Relaxed structures from a DFT study of C on As's site at the As core of the 90° Shockley partial in BAs (F-43m)

They can include metastable forms and reference structures, such as a clean host or a free molecule. Learned potentials proposed many of the starting structures, and made any amorphous part.

The defect in the dipole's cell (As287B288C, charge -3), relaxed in r2SCAN:
576
Lattice="16.5858 -16.6472 0.0114 18.557 16.6472 -0.0169 0 0 13.5337" pbc="T T T"
As 17.33 -14.21 0.03
B 19.241 -13.497 0.027
As 13.279 -11.46 0.02
As 19.154 -11.424 0.018
B 15.232 -10.748 0.021
B 21.07 -10.699 0.011
As 9.281 -8.696 0.015
As 15.201 -8.664 0.015
As 21.044 -8.644 0.008
B 17.16 -7.969 0.014
As 17.181 -5.891 0.014
B 7.258 -5.178 0.01
B 13.263 -5.18 0.009
B 19.145 -5.201 0.01
B 24.939 -5.233 0.007
As 24.991 -3.179 0.002
As 30.63 -3.205 0.014
As 7.191 -3.084 0.005
As 13.343 -3.092 0.011
As 19.231 -3.126 0.011
B 3.216 -2.434 0.028
B 15.357 -2.417 0.012
B 21.2 -2.445 0.002
B 26.87 -2.267 0.026
As 32.284 -0.385 0.044
As 15.576 -0.342 0.027
B 0.994 0.35 0.043
B 17.564 0.346 0.014
As 17.794 2.419 0.011
As 29.98 2.352 0.024
As 6.493 2.49 0.008
As 12.062 2.556 0.024
B 25.818 3.022 -0.003
B 19.785 3.109 0.01
B 31.925 3.107 0.017
B 13.998 3.181 0.009
As 25.84 5.121 -0.003
As 14.074 5.232 0.005
As 19.89 5.185 0.007
B 27.834 5.826 0.003
B 16.019 5.905 0.004
B 21.874 5.865 0.007
As 16.051 7.966 0.004
As 21.906 7.951 0.005
B 12.191 8.646 -0.003
B 23.877 8.643 0.006
B 17.994 8.659 0.003
As 12.179 10.683 0.002
As 17.975 10.731 0.004
As 23.86 10.741 0.002
B 14.099 11.389 0.001
B 19.914 11.428 0.004
As 19.838 13.505 0.008
B 15.933 14.179 0.009
C 26.868 -0.646 0.054
As 2.993 -0.341 0.071
B 30.294 0.281 0.057
B 6.745 0.393 0.08
B 11.602 0.572 0.299
B 9.95 0.566 0.994
B 26.342 0.093 1.337
As 9.326 2.544 1.526
B 10.28 -5.131 1.65
As 10.304 -3.011 1.591
As 24.313 -0.422 1.65
As 26.768 2.213 1.64
B 7.364 5.979 1.642
As 14.41 -14.224 1.719
B 16.334 -13.506 1.72
As 16.238 -11.433 1.712
As 22.043 -11.391 1.693
B 12.253 -10.795 1.709
B 18.173 -10.731 1.709
As 12.236 -8.683 1.7
As 18.14 -8.659 1.704
As 23.935 -8.634 1.675
B 8.29 -7.976 1.707
B 14.21 -7.974 1.708
B 20.082 -7.957 1.7
B 25.874 -7.979 1.69
As 14.231 -5.879 1.707
As 20.104 -5.892 1.7
As 25.876 -5.944 1.692
As 8.291 -5.849 1.697
B 27.802 -5.284 1.688
B 16.214 -5.195 1.707
B 22.052 -5.207 1.692
As 27.794 -3.249 1.667
As 4.245 -3.108 1.721
As 16.3 -3.114 1.711
As 22.13 -3.144 1.695
B 29.703 -2.559 1.723
B 24.076 -2.479 1.683
B 6.2 -2.369 1.732
B 12.386 -2.356 1.683
B 18.291 -2.427 1.705
As 18.493 -0.354 1.707
B 20.5 0.331 1.693
B 33.245 0.338 1.708
B 14.693 0.364 1.727
As 14.898 2.441 1.702
As 20.749 2.401 1.696
As 3.642 2.454 1.712
B 28.867 2.953 1.69
B 16.862 3.124 1.702
B 22.786 3.06 1.695
B 5.518 3.198 1.69
B 11.176 3.312 1.684
As 28.83 5.093 1.694
As 16.964 5.196 1.697
As 22.86 5.151 1.695
As 11.203 5.317 1.689
B 24.862 5.819 1.701
B 13.14 5.944 1.693
B 18.928 5.887 1.697
As 24.878 7.939 1.698
As 13.156 7.982 1.694
As 18.965 7.963 1.696
B 15.09 8.661 1.695
B 20.925 8.656 1.696
As 15.071 10.715 1.696
As 20.91 10.74 1.697
B 16.994 11.419 1.696
B 22.865 11.449 1.696
As 16.92 13.487 1.697
B 18.832 14.196 1.697
As 18.624 16.289 1.703
As 29.434 -0.536 1.796
As 12.728 -0.284 1.768
B 3.968 0.374 1.775
As 6.035 -0.268 1.871
As 9.845 -0.238 3.029
As 27.145 -0.576 3.208
B 8.349 3.284 3.249
B 9.404 -2.302 3.292
As 8.331 5.308 3.311
As 17.335 -14.207 3.413
B 19.244 -13.49 3.412
As 13.286 -11.457 3.4
As 19.156 -11.422 3.401
B 15.238 -10.745 3.401
B 21.076 -10.711 3.392
As 9.279 -8.702 3.395
As 15.206 -8.664 3.397
As 21.047 -8.65 3.389
B 11.248 -7.965 3.386
B 17.164 -7.968 3.396
B 22.98 -7.955 3.374
As 17.187 -5.891 3.394
As 22.994 -5.906 3.383
As 11.256 -5.844 3.369
B 13.251 -5.165 3.399
B 19.15 -5.197 3.391
B 24.937 -5.247 3.382
B 7.309 -5.118 3.398
As 24.977 -3.2 3.382
As 30.648 -3.21 3.411
As 13.31 -3.067 3.408
As 19.242 -3.124 3.392
As 7.297 -2.979 3.394
B 26.921 -2.58 3.389
B 3.2 -2.437 3.406
B 15.34 -2.409 3.405
B 21.211 -2.44 3.388
As 21.438 -0.371 3.381
As 32.364 -0.375 3.407
As 2.975 -0.343 3.423
As 15.552 -0.334 3.442
B 17.559 0.349 3.412
B 23.441 0.268 3.39
B 30.413 0.286 3.39
B 1 0.352 3.405
B 11.787 0.396 3.443
As 23.746 2.329 3.399
As 17.797 2.421 3.393
As 29.992 2.354 3.38
As 12.024 2.485 3.371
As 6.469 2.56 3.396
B 25.841 2.917 3.387
B 13.974 3.145 3.39
B 19.791 3.109 3.386
B 31.933 3.113 3.385
As 25.857 5.069 3.391
As 14.062 5.213 3.384
As 19.894 5.188 3.386
B 27.84 5.815 3.386
B 16.012 5.892 3.387
B 21.882 5.868 3.384
B 10.25 5.982 3.372
As 10.252 8.009 3.378
As 16.046 7.956 3.386
As 21.915 7.961 3.384
B 12.192 8.663 3.382
B 17.99 8.653 3.388
B 23.892 8.661 3.385
As 12.182 10.704 3.382
As 17.972 10.725 3.388
As 23.887 10.775 3.384
B 14.109 11.387 3.396
B 19.91 11.424 3.388
As 19.831 13.5 3.388
B 15.952 14.181 3.393
B 6.925 0.563 3.698
B 8.569 0.559 4.404
As 9.188 2.526 4.927
As 10.291 -3.012 5.042
B 7.372 5.965 5.028
As 14.403 -14.226 5.105
B 16.331 -13.509 5.105
As 16.236 -11.435 5.096
As 22.04 -11.384 5.092
B 12.277 -10.764 5.089
B 18.171 -10.733 5.093
As 12.25 -8.668 5.079
As 18.138 -8.662 5.088
As 23.94 -8.639 5.061
B 8.289 -7.984 5.086
B 14.219 -7.967 5.087
B 20.078 -7.963 5.082
B 25.876 -7.967 5.077
As 8.29 -5.858 5.085
As 14.238 -5.878 5.084
As 20.099 -5.9 5.082
As 25.878 -5.932 5.081
B 27.815 -5.283 5.095
B 16.219 -5.196 5.085
B 22.042 -5.217 5.076
B 10.273 -5.134 5.067
As 27.81 -3.25 5.098
As 22.124 -3.161 5.078
As 4.225 -3.127 5.09
As 16.308 -3.118 5.086
B 24.061 -2.496 5.079
B 29.687 -2.506 5.094
B 6.159 -2.373 5.086
B 12.336 -2.351 5.121
B 18.297 -2.427 5.081
As 24.381 -0.477 5.084
As 18.505 -0.353 5.084
As 29.558 -0.408 5.084
B 20.49 0.335 5.066
B 27.555 0.25 5.097
B 33.277 0.34 5.098
B 3.847 0.369 5.13
B 14.575 0.371 5.146
As 26.983 2.283 5.088
As 14.882 2.441 5.09
As 20.74 2.405 5.076
As 3.638 2.46 5.095
B 16.857 3.12 5.082
B 22.764 3.075 5.071
B 28.95 3.051 5.083
B 5.522 3.217 5.094
B 11.127 3.183 5.058
As 28.876 5.144 5.077
As 11.175 5.244 5.059
As 16.962 5.195 5.08
As 22.853 5.157 5.074
B 24.857 5.816 5.071
B 13.119 5.911 5.074
B 18.928 5.883 5.078
As 24.877 7.935 5.072
As 13.143 7.964 5.074
As 18.964 7.959 5.078
B 15.086 8.641 5.078
B 20.924 8.649 5.078
As 15.073 10.695 5.079
As 20.906 10.732 5.078
B 16.995 11.415 5.081
B 22.858 11.436 5.076
As 16.929 13.487 5.084
B 18.844 14.197 5.086
As 18.66 16.292 5.097
As 5.799 -0.288 5.177
As 12.495 -0.26 5.242
As 8.675 -0.268 6.408
B 9.135 -2.333 6.666
B 23.373 0.275 6.716
As 23.726 2.339 6.749
B 8.346 3.262 6.661
As 8.322 5.29 6.715
B 10.249 5.957 6.747
As 17.332 -14.209 6.803
B 19.242 -13.496 6.797
As 13.284 -11.455 6.787
As 19.154 -11.424 6.786
B 15.236 -10.744 6.788
B 21.07 -10.701 6.779
As 9.279 -8.701 6.78
As 15.203 -8.662 6.782
As 21.043 -8.647 6.774
B 11.252 -7.976 6.768
B 17.161 -7.968 6.78
B 22.977 -7.958 6.757
As 11.27 -5.866 6.751
As 17.182 -5.891 6.779
As 22.99 -5.911 6.765
B 24.933 -5.257 6.779
B 7.258 -5.179 6.776
B 13.262 -5.181 6.775
B 19.144 -5.2 6.774
As 24.964 -3.213 6.777
As 30.645 -3.219 6.773
As 7.191 -3.085 6.772
As 13.342 -3.092 6.776
As 19.23 -3.127 6.775
B 26.902 -2.594 6.815
B 3.218 -2.433 6.799
B 15.356 -2.418 6.775
B 21.197 -2.441 6.765
As 21.389 -0.368 6.763
As 32.361 -0.378 6.783
As 2.999 -0.34 6.85
As 15.575 -0.342 6.787
B 17.562 0.346 6.769
B 30.415 0.29 6.778
B 1.006 0.351 6.828
B 6.743 0.393 6.849
As 17.794 2.419 6.773
As 29.991 2.357 6.789
As 6.492 2.49 6.775
As 12.062 2.557 6.789
B 25.82 2.962 6.758
B 19.786 3.109 6.769
B 31.933 3.115 6.785
B 13.998 3.183 6.774
As 25.847 5.09 6.757
As 14.073 5.235 6.771
As 19.891 5.184 6.77
B 27.836 5.818 6.764
B 16.019 5.904 6.771
B 21.877 5.862 6.769
As 21.907 7.948 6.77
As 10.251 7.99 6.752
As 16.051 7.964 6.772
B 12.191 8.65 6.769
B 23.88 8.634 6.769
B 17.994 8.658 6.771
As 12.182 10.689 6.776
As 17.976 10.729 6.773
As 23.862 10.736 6.768
B 14.107 11.379 6.764
B 19.915 11.428 6.773
As 19.841 13.504 6.779
B 15.947 14.178 6.774
As 27.125 -0.593 6.994
B 11.602 0.572 7.064
B 9.95 0.566 7.76
As 29.425 -0.546 8.35
As 9.327 2.544 8.293
As 23.932 -8.643 8.442
B 10.279 -5.133 8.416
As 10.304 -3.012 8.358
B 12.386 -2.356 8.45
As 24.204 -0.408 8.444
B 11.177 3.311 8.45
B 7.363 5.973 8.409
As 14.4 -14.226 8.492
B 16.328 -13.509 8.491
As 16.234 -11.436 8.48
As 22.041 -11.395 8.461
B 12.249 -10.798 8.476
B 18.17 -10.734 8.477
As 12.233 -8.685 8.467
As 18.137 -8.662 8.471
B 8.29 -7.981 8.473
B 14.208 -7.977 8.475
B 20.078 -7.961 8.467
B 25.875 -7.995 8.457
As 25.873 -5.968 8.463
As 8.29 -5.851 8.463
As 14.228 -5.881 8.474
As 20.097 -5.897 8.466
B 27.803 -5.31 8.495
B 16.211 -5.198 8.472
B 22.045 -5.215 8.459
As 27.792 -3.284 8.517
As 4.246 -3.11 8.489
As 16.294 -3.117 8.476
As 22.113 -3.149 8.459
B 29.694 -2.569 8.464
B 24.065 -2.492 8.468
B 6.201 -2.369 8.5
B 18.282 -2.429 8.468
As 18.463 -0.353 8.473
As 12.728 -0.284 8.533
B 20.446 0.333 8.453
B 33.222 0.336 8.491
B 3.969 0.373 8.55
B 14.694 0.364 8.491
As 26.729 2.28 8.505
As 14.898 2.441 8.467
As 20.734 2.402 8.462
As 3.642 2.453 8.482
B 28.862 2.956 8.472
B 16.862 3.123 8.467
B 22.773 3.066 8.458
B 5.518 3.196 8.459
As 28.822 5.095 8.461
As 16.964 5.196 8.463
As 22.855 5.152 8.461
As 11.203 5.316 8.456
B 24.862 5.801 8.469
B 13.14 5.945 8.462
B 18.928 5.886 8.462
As 24.879 7.929 8.462
As 13.155 7.985 8.466
As 18.965 7.962 8.463
B 15.089 8.661 8.464
B 20.926 8.655 8.461
As 15.069 10.716 8.467
As 20.91 10.739 8.464
B 16.992 11.419 8.466
B 22.866 11.447 8.462
As 16.918 13.487 8.468
B 18.83 14.196 8.47
As 18.612 16.287 8.488
As 6.036 -0.268 8.642
B 26.185 0.254 8.598
As 9.846 -0.238 9.796
B 8.35 3.282 10.016
B 22.968 -7.975 10.141
As 22.973 -5.935 10.149
As 11.255 -5.845 10.137
B 24.912 -5.305 10.149
B 9.405 -2.302 10.058
As 21.35 -0.372 10.146
B 23.31 0.282 10.134
As 12.025 2.485 10.138
As 8.331 5.305 10.079
B 10.251 5.977 10.14
As 10.251 8.002 10.15
B 23.892 8.661 10.149
As 23.888 10.774 10.149
As 17.329 -14.21 10.182
B 19.239 -13.495 10.18
As 13.272 -11.468 10.169
As 19.151 -11.428 10.168
B 15.228 -10.754 10.169
B 21.07 -10.719 10.159
As 9.276 -8.703 10.164
As 15.199 -8.671 10.165
As 21.038 -8.663 10.156
B 11.245 -7.967 10.154
B 17.158 -7.974 10.163
As 17.18 -5.897 10.161
B 13.25 -5.166 10.166
B 19.141 -5.204 10.158
B 7.309 -5.119 10.164
As 24.928 -3.284 10.153
As 30.626 -3.198 10.183
As 13.308 -3.068 10.175
As 19.224 -3.131 10.156
As 7.299 -2.98 10.161
B 26.829 -2.589 10.21
B 3.197 -2.438 10.175
B 15.337 -2.411 10.173
B 21.185 -2.447 10.151
As 32.245 -0.388 10.153
As 2.966 -0.345 10.196
As 15.544 -0.335 10.212
B 0.983 0.349 10.183
B 17.546 0.348 10.184
B 30.194 0.278 10.159
B 11.79 0.396 10.209
As 23.708 2.341 10.175
As 17.792 2.421 10.162
As 29.945 2.352 10.16
As 6.471 2.558 10.164
B 25.811 2.955 10.231
B 13.975 3.144 10.156
B 19.784 3.112 10.155
B 31.908 3.098 10.157
As 25.841 5.088 10.19
As 14.062 5.211 10.151
As 19.892 5.189 10.153
B 27.832 5.814 10.16
B 16.012 5.892 10.155
B 21.879 5.872 10.151
As 16.045 7.957 10.154
As 21.914 7.963 10.151
B 12.19 8.658 10.162
B 17.989 8.653 10.155
As 12.176 10.697 10.179
As 17.97 10.726 10.156
B 14.096 11.395 10.163
B 19.908 11.423 10.155
As 19.827 13.499 10.157
B 15.929 14.181 10.156
As 26.54 -0.584 10.478
B 6.928 0.562 10.465
B 8.572 0.558 11.171
As 24.25 -0.551 11.737
As 9.189 2.525 11.694
As 12.244 -8.674 11.848
As 23.937 -8.644 11.829
B 20.072 -7.97 11.849
B 25.873 -7.974 11.847
As 20.089 -5.909 11.849
B 22.031 -5.233 11.841
B 10.273 -5.133 11.834
As 22.088 -3.182 11.842
As 10.291 -3.011 11.809
B 24.022 -2.565 11.834
B 20.466 0.338 11.846
As 20.728 2.409 11.849
B 22.747 3.085 11.848
B 11.128 3.182 11.826
As 11.175 5.243 11.828
As 16.962 5.195 11.848
As 22.847 5.168 11.846
B 13.121 5.906 11.841
B 18.927 5.883 11.847
B 7.37 5.962 11.796
As 13.145 7.956 11.844
As 18.964 7.959 11.846
As 24.871 7.951 11.844
B 15.083 8.646 11.845
B 20.924 8.65 11.845
As 15.067 10.704 11.848
As 20.906 10.732 11.844
B 16.989 11.419 11.847
B 22.858 11.436 11.842
As 16.915 13.493 11.85
As 14.382 -14.231 11.871
B 16.318 -13.518 11.87
As 16.228 -11.442 11.863
As 22.038 -11.386 11.859
B 12.265 -10.775 11.859
B 18.165 -10.74 11.86
As 18.132 -8.667 11.856
B 8.288 -7.98 11.855
B 14.214 -7.971 11.854
As 8.29 -5.856 11.852
As 14.235 -5.881 11.852
As 25.871 -5.942 11.855
B 27.794 -5.26 11.882
B 16.217 -5.198 11.853
As 27.764 -3.212 11.911
As 4.225 -3.128 11.856
As 16.305 -3.12 11.855
B 29.653 -2.505 11.868
B 6.159 -2.373 11.852
B 12.337 -2.35 11.889
B 18.292 -2.429 11.851
As 18.489 -0.353 11.861
As 29.386 -0.439 11.915
As 5.801 -0.289 11.943
B 33.18 0.331 11.862
B 3.849 0.368 11.895
B 14.574 0.37 11.917
As 26.948 2.248 11.945
As 14.882 2.44 11.859
As 3.638 2.459 11.86
B 28.916 3.033 11.869
B 16.856 3.119 11.852
B 5.521 3.215 11.86
As 28.858 5.133 11.851
B 24.846 5.845 11.852
B 18.832 14.197 11.85
As 18.608 16.287 11.857
As 12.495 -0.259 12.011
B 27.361 0.107 12.296
As 8.677 -0.267 13.175
B 9.135 -2.332 13.433
B 8.346 3.262 13.428
B 11.252 -7.974 13.536
B 22.979 -7.951 13.523
As 11.27 -5.864 13.518
As 22.996 -5.901 13.532
As 21.422 -0.373 13.511
B 23.439 0.288 13.487
As 23.741 2.357 13.512
As 8.322 5.291 13.483
B 10.248 5.958 13.516
As 10.25 7.991 13.522
